We ran DFT-HSE06 on TlK in Cmce and found that its computed direct band gap is 0.48 eV, its computed fundamental gap including spin–orbit effects is 0.29 eV and its computed minimum vertical band gap in the presence of SOC is 0.29 eV.